Task: estimate the r2SCAN meta-GGA result for InAlP2 (space group P-4m2) in which Sn replaces 6.25% of the In atoms (6.8×10²⁰ cm⁻³) (ordered alloy, periodic array of neutral dopants, at the undoped r2SCAN lattice, no spin-orbit coupling) (remark: not checked against measurements).
Answer: calculated band gap of the undoped host 1.919 eV

Task: estimate the r2SCAN meta-GGA result for Hf_Ga-substituted α-Ga2O3 (R-3c) at an Hf fraction of 1.56% on the Ga site, 6.5×10²⁰ cm⁻³ (periodic array of neutral dopants, at the undoped r2SCAN lattice, no spin-orbit coupling) (remark: not checked against measurements).
Answer: calculated band gap of the undoped host 3.513 eV

Q: What does HSE06 on r2SCAN geometries give for cubic SrTiO3 (Pm-3m) with Zr on 12.5% of the Ti sites (2.1×10²¹ cm⁻³) (periodic array of neutral dopants, at the undoped r2SCAN lattice, no spin-orbit coupling) (remark: not checked against measurements)?
A: The calculated band gap of the undoped host is 3.307 eV.

Task: estimate the LAK on r2SCAN geometries result for GaSb (space group F-43m) doped with 2.7×10²⁰ cm⁻³ Si occupying 1.56% of the Sb sublattice (periodic array of neutral dopants, at the undoped r2SCAN+rVV10 lattice, no spin-orbit coupling) (remark: not checked against measurements).
Answer: calculated band gap of the undoped host 0.761 eV

Q: What does HSE06 on r2SCAN geometries give for cubic BN (F-43m) with Ge on 6.25% of the N sites (5.3×10²¹ cm⁻³) (periodic array of neutral dopants, at the undoped r2SCAN lattice, site symmetry -43m, no spin-orbit coupling) (remark: not checked against measurements)?
A: The calculated band gap of the undoped host is 5.787 eV.

Task: estimate the r2SCAN meta-GGA result for C-doped BP (F-43m, 3.12% of B sites substituted, 1.3×10²¹ cm⁻³) (periodic array of neutral dopants, at the undoped r2SCAN lattice, no spin-orbit coupling) (remark: not checked against measurements).
Answer: calculated band gap of the undoped host 1.412 eV

Q: What does TASK on r2SCAN geometries give for InAs (F-43m) with Sn on 1.56% of the As sites (2.8×10²⁰ cm⁻³) (periodic array of neutral dopants, at the undoped r2SCAN+rVV10 lattice, no spin-orbit coupling) (remark: not checked against measurements)?
A: The calculated band gap of the undoped host is 0.655 eV.

Q: What does HSE06 on r2SCAN+rVV10 geometries give for fluorine-doped 2H-MoTe2 (P63/mmc) at a doping concentration of 1.6×10²¹ cm⁻³ (6.25% of Te sites) (bulk layered crystal, periodic array of neutral dopants, at the undoped r2SCAN+rVV10 lattice, site symmetry 3m, no spin-orbit coupling) (remark: not checked against measurements)?
A: The calculated band gap of the undoped host is 1.180 eV.

Task: estimate the TASK on r2SCAN geometries result for rutile GeO2 (P42/mnm) with Cl on 3.12% of the O sites (2.2×10²¹ cm⁻³) (periodic array of neutral dopants, at the undoped r2SCAN lattice, no spin-orbit coupling) (remark: not checked against measurements).
Answer: calculated band gap of the undoped host 3.378 eV

Task: estimate the r2SCAN meta-GGA result for scandium-doped R3m InGaZnO4 with a dopant concentration of 1.4×10²¹ cm⁻³ (11.1% of the indium sites) (crystal with Ga and Zn in separate layers, periodic array of neutral dopants, at the undoped r2SCAN lattice, no spin-orbit coupling) (remark: not checked against measurements).
Answer: calculated band gap of the undoped host 1.749 eV and calculated gap between the doped cell's filled and empty bands (at the sampled k-points) 1.876 eV

Task: estimate the TASK on r2SCAN geometries result for niobium-doped P6₃mc ZnO with 1.39% substitution on the zinc sublattice (5.9×10²⁰ dopant atoms/cm³) (periodic array of neutral dopants, at the undoped r2SCAN lattice, site symmetry m, no spin-orbit coupling) (remark: not checked against measurements).
Answer: calculated band gap of the undoped host 2.066 eV

Q: What does TASK on r2SCAN geometries give for AlSb (space group F-43m) doped with 5.4×10²⁰ cm⁻³ Mg occupying 3.12% of the Al sublattice (periodic array of neutral dopants, at the undoped r2SCAN+rVV10 lattice, no spin-orbit coupling) (remark: not checked against measurements)?
A: The calculated band gap of the undoped host is 2.083 eV.

Task: estimate the HSE06 on r2SCAN geometries result for InAlP2(P-4m2):Ge_P 6.25%, 1.4×10²¹ cm⁻³ (ordered alloy, periodic array of neutral dopants, at the undoped r2SCAN lattice, no spin-orbit coupling) (remark: not checked against measurements).
Answer: calculated band gap of the undoped host 2.265 eV

Q: What does LAK on r2SCAN geometries give for AlAs (F-43m) with Si on 1.56% of the As sites (3.4×10²⁰ cm⁻³) (periodic array of neutral dopants, at the undoped r2SCAN lattice, no spin-orbit coupling) (remark: not checked against measurements)?
A: The calculated band gap of the undoped host is 2.168 eV.

Task: estimate the TASK on r2SCAN geometries result for hexagonal GaN (P63mc) with Ti substituting for 6.25% of the Ga atoms (2.7×10²¹ cm⁻³) (periodic array of neutral dopants, at the undoped r2SCAN lattice, site symmetry m, no spin-orbit coupling) (remark: not checked against measurements).
Answer: calculated band gap of the undoped host 2.987 eV

Task: estimate the TASK on r2SCAN+rVV10 geometries result for 2H-WS2 (P63/mmc) with Te on 6.25% of the S sites (2.3×10²¹ cm⁻³) (bulk layered crystal, periodic array of neutral dopants, at the undoped r2SCAN+rVV10 lattice, no spin-orbit coupling) (remark: not checked against measurements).
Answer: calculated band gap of the undoped host 1.374 eV